Simulation summary

Ba3Pd2Ag7 in R-3m
functional: PET-MAD-S 1.6 (machine-learned potential)
bulk modulus B: 59 GPa